Simulation summary

- TaWN2 in Pmn21, #31, (100) surface, film 7.6 angstroms in thickness: PBEsol DOS within ~0.2 eV of E_F 0.399 states/eV per atom
- Sr2NiMoO6 in I4/m, #87, In dopant on a Ni site, 1/4 substitution: PBEsol (remark: doubtful) substitution energy E_sub -1.1 eV
- Sb4STe5 in P-1, #2: SCAN calculated E_g 0.0 eV
- Au2BiSbTe4 in P1, neutral F interstitial, 32-atom cell: PBE largest host-atom relaxation distance 0.573 Å
- double perovskite LiBa2ReO6, (110) surface, film 8.6 angstroms in thickness: MACE-MPA-0+D3(BJ) (machine-learned potential) surface energy σ 0.9 J m-2
- SnGeSi6C8 in Cm: PBE+D3 (remark: doubtful: it includes the strain energy of another functional's geometry) ΔE_f 0.1 eV atom⁻¹
- alpha-cristobalite SiO2, (100) surface, film 7.6 angstroms in thickness: PBE average nearest-neighbor distance ⟨d_NN⟩ 1.638 Å, film thickness measured between the outermost atomic centers 4.627 Å, smallest interatomic separation 1.632 Å
- CaGa2, (10-10)-oriented film, ≈8 Å thick, Ga → Al substitution at the outermost Ga sites: r2SCAN (remark: doubtful) DOS within ~0.2 eV of E_F 0.623 states/eV per atom
- SnGeSi3 in R3m, #160, Sb dopant on a Si site (site 2 of 6), 1/18 substitution: r2SCAN substitution energy E_sub 0.8 eV
- Si3C5 in P-43m, #215: LDA aggregate shear-wave velocity V_S 8.290 km s⁻¹, θ_D from elastic constants 1301 K
- AuCuSn2 in Imm2, #44: PBE DOS within ~0.2 eV of E_F 0.338 states/eV per atom
- 4H-Ag, (0001) surface, film 7.0 angstroms in thickness: PBEsol DOS within ~0.2 eV of E_F 0.303 states/eV per atom